First-principles data

Formula, Symmetry, System, Method, Remark, Result
amorphous Ga-Zn mixed oxide with a molar Ga-to-Zn ratio of 2:1, -, "O atom (bonded to 2 Ga and 1 Zn; 2.89 Å from the defect) at an O vacancy (charge 0; the missing O was bonded to 2 Ga and 1 Zn; nearest metals Ga at 1.5 Å, Ga at 1.7 Å, Zn at 2.2 Å, Ga at 3.2 Å and Ga at 3.3 Å)", HSE06 on r2SCAN geometries, such values missed their lab check; a learned potential made the glass, ¹⁷O NMR quadrupolar coupling parameter C_Q 5.55 MHz
bare W(110) surface, -, "N atom (bonded to 2 C and Si, and to W of the surface; one of 2 alike) of intact adsorbed SiMe2(NMe2)2, surface coverage 0.88 nm⁻²", r2SCAN on r2SCAN+rVV10 geometries, "at best metastable, as a reacted form is lower", net Bader charge of the nitrogen atom in the ground state -1.48 e; atoms-in-molecules (AIM) charge on N with the core vacancy present and its charge counted -1.33 e; change in adsorbate Bader electron population from the ground state to the core-hole state (overestimates electron transfer) 0.45
elementary step CH3C(CH)N* + * → CH2C(CH)N* + H* on Mo(111), -, -, RPBE//rev-vdW-DF2, -, forward activation barrier from the adsorbed reactant 1.06 eV
"Cl/Si(001)-(2×1), Cl-covered everywhere but the reaction site", -, "reaction Ge2H6(g) → GeH3* + GeH3* (dissociative adsorption) at the two atoms of one dimer (bare Si and bare Si), surface cell area 2.36 nm²", HSE06-D3(BJ)//r2SCAN+rVV10, r2SCAN+rVV10 missed its lab check on barriers; a lower path may exist, activation energy from the adsorbed state 0.84 eV; E_TS relative to separated reactants -0.13 eV; reverse activation energy 2.76 eV
β-gallium sesquioxide, -, "diffusion of the F_O-V_O complex, path: the lowest for long-range travel along one line, charge +1", r²SCAN, not checked against measurements, migration energy barrier 3.34 eV
monoclinic hafnium(IV) oxide, P2_1/c, "phosphorus-for-hafnium substitution, charge 0, spin 1/2, about C1 symmetry, nucleus: O with 3 Hf at 2.06 to 2.16 Å, 2.76 Å from the atom with the most spin", PBEsol on HSE06 geometries, this charge is never the stable one, ¹⁷O A_iso -12.5 MHz; anisotropic ¹⁷O hyperfine coupling constant b (A∥ = a + 2b) -4.28 MHz; nuclear quadrupole coupling constant of ¹⁷O -1.02 MHz; spin density integrated over the atom's Voronoi cell 0.034 electrons
O vacancy close to the Ge(001)/GeO2 interface, -, "0.6 Å into the amorphous GeO2 from interface 1, total charge 0, reaction: Ge-Ge + H2 → Ge-H + H-Ge", HSE06, one path at one site in one model; the bonds that change differ from those named; may include a change elsewhere in the stack; not checked against measurements, energy barrier from the initial state to the transition state 1.08 eV; reverse activation energy 1.87 eV; ΔE_rxn -0.79 eV
elemental ruthenium, P6_3/mmc, "vacancy-mediated migration of hafnium, on the Ru sublattice, in a pair with one Ru vacancy", RPBE on r2SCAN geometries, not checked against measurements, "barrier to long-range 3D migration 2.09 eV; highest saddle-point energy for solute jumps, relative to the most stable solute–vacancy pair 0.59 eV; impurity–vacancy binding energy (positive if attractive) 0.35 eV"
"H_i defect in amorphous Ga-Zn oxide, cation ratio Ga:Zn = 1:5", -, -, HISS, "a learned potential made the glass; not checked against measurements; leaves out levels buried in the valence band; some of its traps are shallow in r2SCAN, and may ionise in a larger cell", "standard deviation over sites of the filled Kohn-Sham defect level (charge -1, as a hydroxyl beside two trapped electrons) 0.53 eV"
a-SiO2-coated a-InGaZnO4 (model structure 2), -, mean line of the regular O atoms inside the amorphous SiO2 in a stack, HSE06 ΔSCF, one small model of the interface; includes this model's interface dipole, "O 1s binding energy relative to the valence band maximum of amorphous InGaZnO4, calibrated to one measured peak 529.75 eV"
Mn at the coincidence boundary between Cu (111) and 3C-SiC (-1-1-1) terminated by C, -, "interfacial solute density of one atom per 0.72 nm², 13:9 surface cells in coincidence at 13.9°, SiC side strained by -1.4% and -1.4%", r²SCAN, "this method missed its lab check; an idealized interface, with no sites tried inside the SiC; includes a transfer of charge that parted faces wouldn't have", "effect of solute on work of separation, per solute atom, Rice-Wang (positive = cohesion-enhancing, negative = embrittling), SiC-side fracture surface carrying the solute -0.62 eV; change in Griffith work of interfacial separation due to the solute, per unit area, solute on the SiC free surface after cleavage -0.14 J m-2"
one Ag atom filling a single Ni vacancy 0.3 Å beneath the Ni/Si-terminated (111) facet of NiSi, -, indices refer to a cell with b < a < c, RPBE on rescaled rev-vdW-DF2 geometries, the same calculation in rev-vdW-DF2 missed its lab check on pure metals, substitution energy of Ag for Ni relative to solid Ag and ferromagnetic bulk Ni 1.13 eV; segregation energy E_seg with respect to the same type of site at a depth of 4.0 Å (negative if this site is favoured) -1.20 eV
a free-standing (100) film of 6 cation layers cut from polar orthorhombic (Pca21) HfO2, -, "polar axis c, 1×2 cell, bare, doped with 2 Gd for Hf and 1 O vacancy per 51 Å² cell, dopants in the second cation layer", PBEsol on r2SCAN+rVV10 geometries, the same calculation in r2SCAN+rVV10 missed its lab check; the doped film is only metastable with the dopants in the middle, seg. energy w.r.t. mid-slab (favorable if negative) -0.201 eV per Gd
gas-phase reaction AsH2(NEt2) → AsH2 + NEt2, -, -, r2SCAN-D4//PBE0-D3(BJ), not checked against measurements, DH_298 (bond dissociation enthalpy) 192.6 kJ mol⁻¹
copper dialuminide, I4/mcm, "one Cl atom captured by the Cu monovacancy, Cl adjacent to 4 Al and 2 Cu, one Al_Cu antisite formed by Al vacating its own site, E_f(vacancy) included, Cl source: HCl (releasing H2), reference state for removed Cu: pure element", r2SCAN+rVV10 on rescaled r2SCAN geometries, not checked against measurements, solution energy without ZPE correction 2.51 eV; solution energy including r2SCAN zero-point energy 2.50 eV
InGaZnO4 (R3m) with H on 2.78% of the O sites (1.4×10²¹ cm⁻³), -, "crystal with Ga and Zn in separate layers, periodic array of neutral dopants, site beside 1 Ga and 3 Zn, at the undoped r2SCAN lattice, site symmetry m, no spin-orbit coupling", TASK on r2SCAN geometries, not checked against measurements, penetration of the Fermi level into the rigid conduction band of the undoped host filled with as many electrons 1.249 eV; Fermi-level DOS of the undoped crystal in the rigid-band approximation (RBA) at the same electron density n 2.1e+21 per eV per cm³
a free-standing (100) film of 2 cation layers cut from polar orthorhombic (Pca21) ZrO2, -, "polar axis c, with 2 H2O taken up on each face per 26 Å² cell", LDA on r2SCAN+rVV10 geometries, not checked against measurements; sensitive to the arrangement of H, unsigned vacuum potential jump ΔV_vac between opposite faces 0.00 eV
low-density a-InGaZnO4 (5.24 g/cm³) with interstitial O, -, "site with a peroxide configuration at q = 0, one O bonded to two In (2.18, 2.21 Å), the other to Ga (1.96 Å) and In (2.22 Å)", r²SCAN, "a learned potential made the glass; not checked against measurements, and a related check on crystals missed; the RPA puts such levels lower in energy; one site in one model", (0/2−) CTL below the CBM 1.22 eV
gaseous GaMe(OH2), -, name: aqua(methyl)gallium, binary-encounter-Bethe (BEB) theory on Hartree-Fock orbitals with an ωB97M-V threshold, not checked against measurements, total electron ionization cross section at 8 eV 0.237 Å²; total electron ionization cross section at 10 eV 0.925 Å²; total electron ionization cross section at 12 eV 1.51 Å²; total electron ionization cross section at 15 eV 2.50 Å²; total electron ionization cross section at 20 eV 4.39 Å²; total electron ionization cross section at 30 eV 6.89 Å²
gas-phase bond fission of WH2F3 yielding WH2F2 + F, -, -, B2GP-PLYP-D3(BJ)//ωB97X-D3(BJ), not checked against measurements; a ground state's spin is unsure, bond dissociation energy at 0 K 4.76 eV
bond scission of adsorbed CH2CCHCCH that gives CH2CCH* and CHC* on the Al-terminated (100) surface of RuAl, -, -, harmonic transition-state theory on RPBE//rev-vdW-DF2, -, "log10 of the forward rate constant in s⁻¹ at 200 °C 1.6; log10 of the forward rate constant in s⁻¹ at 300 °C 3.7; log10 of the forward rate constant in s⁻¹ at 400 °C 5.2; 300 °C reverse rate constant per site at unit coverages, log10(k/s⁻¹) 6.4; common logarithm of the reaction probability per molecule striking the surface from the gas at 300 °C -1.1"
amorphous In-Ga-Zn-O (In:Ga:Zn = 5:1:6), -, "Ga atom (bonded to 4 O at 1.83 to 1.91 Å), undefected host, quenched structure no. 1", LAK on r2SCAN geometries, such values missed their lab check; a learned potential made the glass, nuclear quadrupole coupling constant C_Q of ⁷¹Ga 18.3 MHz
added Ru atom in a-MgSiO3, -, "charge state q = +4, electron chemical potential at midgap, average over the cells' most stable sites", HSE06 on r2SCAN geometries, not checked against measurements; a learned potential made the glass, solution energy relative to an isolated Ru atom 0.84 eV
an O vacancy near the interface of Al2O3 on cation-terminated In0.5Ga0.5As(001), -, "1.0 Å into the amorphous Al2O3 from interface 1, the upper cation-terminated (001) face of In0.5Ga0.5As against Al2O3, total charge +1, reaction: H in the O vacancy → the vacancy + H on a nearby anion", r²SCAN, one path at one site in one model; only H's modes are counted; not checked against measurements, "ZPE(TS) − ZPE(initial state), H isotope -0.074 eV; ZPE correction to the forward barrier (D) -0.052 eV; ΔE_ZPE,rev (H) -0.139 eV; zero-point contribution to the barrier of the back reaction with deuterium -0.099 eV; ΔZPE of reaction for H 0.065 eV; zero-point energy contribution to ΔE of reaction, with deuterium 0.046 eV"